DFT results

Compound  Symmetry  System  Method  Remark  IP [eV]
ordered SrSe0.2S0.8  C2/m  (101) facet, top layer Sr5SeS4, then Sr5SeS4, from the bulk band edges  r2SCAN+rVV10  -  4.78
Sr3La4O9  Cc  (201) surface, ending in La over 2 O and LaO, from the bulk band edges  hybrid DFT (HSE06)  -  4.50
Y3CuO6  P-1  (110) facet, top layer O, then O and Y, from the bulk band edges  hybrid DFT (HSE06)  -  6.68
MgZn3S4  Pm  (010) surface, ending in Zn2S2 over MgZnS2, from the bulk band edges  DFT (r2SCAN)  -  6.60
Cu2MgGeTe4  I-42m  (110) surface, ending in Te over 2 Cu, from the bulk band edges  r2SCAN+rVV10  -  5.37
ordered Ge0.4375Si0.5625  P1  (10-4) facet, top layer Ge3Si5, then Ge4Si4, from the bulk band edges  DFT (r2SCAN)  -  4.90
Bi3InMo2O12  C2/c  (010) surface, ending in 4 O over 2 Mo, Bi, 4 O (out of 6 O), 2 O (out of 6 O), 2 Bi, In and 2 O, from the bulk band edges  hybrid DFT (HSE06)  -  9.10
HgCd2O3  R-3m  (10-11) facet, top layer half a layer of O, then Cd, from the bulk band edges  hybrid DFT (HSE06)  -  6.27
CsMnF4  P4/n  (110) facet, top layer F, then F and CsMn, from the bulk band edges  r2SCAN+U  -  6.39
Sb2S3  P-1  (001) facet, top layer S, then S and Sb, from the bulk band edges  hybrid DFT (HSE06)  -  5.92
Er3CuSnS7  P63  (11-20) facet, top layer Er, then Er and 3 S, from the bulk band edges  DFT (r2SCAN)  4f levels left out  4.45
Cu6Zn3Sn3Se4S8  Cm  (20-1) facet, top layer Cu4Se3S (out of Cu6Se4S2), then Zn3Sn3S6, from the bulk band edges  hybrid DFT (HSE06)  -  5.96
Rb3BAs2  C2/c  (001) facet, top layer Rb, then As, from the bulk band edges  r2SCAN+rVV10  -  2.37
chalcopyrite CuInTe2  -  (110) facet, top layer Te, then CuIn, from the bulk band edges  hybrid DFT (HSE06)  -  5.14
Ca2PO3N  Pnma  (100) surface, ending in CaN over half a plane of O, P and Ca, from the bulk band edges  hybrid DFT (HSE06)  -  5.87
alumotantite (AlTaO4)  -  (110) facet, top layer O, then Al, from the bulk band edges  DFT (r2SCAN)  -  7.78
ordered W0.25Mo0.75SeS  P3m1  (0001) facet, top layer Se, then Mo, Se, Se, Mo, Se, S and W, from the bulk band edges  r2SCAN+rVV10  -  5.27
Mg2(BO3)F  Pnma  (111) surface, ending in Mg over OF, from the bulk band edges  DFT (r2SCAN)  -  5.65
ordered CuInTe1.5S0.5  C2  (20-1) facet, top layer Cu, then S, from the bulk band edges  hybrid DFT (HSE06)  -  5.44
PbSnTe2  P4/mmm  (110) facet, top layer PbSnTe2, then PbSnTe2, from the bulk band edges  r2SCAN+rVV10  -  4.04
Cu2SiTe3  Cc  (010) facet, top layer half a layer of Cu2Te2, then CuSiTe2, from the bulk band edges  hybrid DFT (HSE06)  -  4.85
NaGaH4  Cmcm  (100) facet, top layer H, then NaGaH2, from the bulk band edges  hybrid DFT (HSE06)  -  7.50
Sr3Al2P4  C2/c  (110) facet, top layer AlP, then Sr, from the bulk band edges  hybrid DFT (HSE06)  -  4.07
Er(OH)2Cl  P21/m  (10-1) facet, top layer O, then H, from the bulk band edges  r2SCAN+rVV10  4f levels left out  6.72